Within HSE06 hybrid DFT, an N vacancy near the heterointerface of Al₀.₂₅Ga₀.₇₅N grown pseudomorphically on GaN(0001) (4.1 Å into the Al0.25Ga0.75N from interface 2, the N face, (000-1), of GaN against Al0.25Ga0.75N, at a site bonded to 1 Al + 3 Ga) (remark: one site in one model; this method missed its lab check) is found to have an A_iso(69Ga) of the atom with the highest spin population, q = 0 of 1339.0 MHz.
interstitial H near the interface of Al2O3 on GaN(0001) (3.5 Å into the GaN from interface 2, the N face, (000-1), of GaN against Al2O3, bonded to 1 N at charge +1, bonded to 3 Ga at charge -1) was studied in HSE06 hybrid DFT (remark: one site in one model; the H stays a proton, with its electrons on the stack's own atoms; this method missed its lab check), where its A_iso(69Ga) of the atom with the highest spin population, q = 0 equals 1991.8 MHz.
Within HSE06 hybrid DFT, a vacant N site near the interface of Si₃N₄ on both polar faces of GaN (3.9 Å deep in GaN from interface 1, the Ga-polar (0001) face of GaN in contact with Si₃N₄, 4-fold Ga coordinated) (remark: one site in one model; this method missed its lab check) is found to have an A_iso(69Ga) of the atom with the highest spin population, q = +2 of 93.6 MHz.
Within HSE06 hybrid DFT, O-vacancy defect near the interface between Al₂O₃ and Al₀.₂₅Ga₀.₇₅N(0001) (N-face (0001̄) Al₀.₂₅Ga₀.₇₅N/a-Al₂O₃ interface 2, site 1.1 Å into the Al₂O₃, bonded to 3 Al) (remark: one site in one model; the defect moves or rebonds away from this site; this method missed its lab check) is found to have an A_iso(69Ga) of the atom with the highest spin population, q = +1 of 184.3 MHz.
Within HSE06 hybrid DFT, a gallium dangling bond back-bonded to three nitrogen atoms near the interface of SiO₂ with the (11̄00) surface of GaN (located in GaN, interface 1 at a distance of 0.6 Å) (remark: one site in one model; this method missed its lab check) is found to have an A_iso(69Ga) of the atom with the highest spin population, q = 0 of 3971.8 MHz.